Mo1 S1 Se1, sheet, +2% biaxial strain in its plane | DFT (PBEsol) | electron affinity 4.28 eV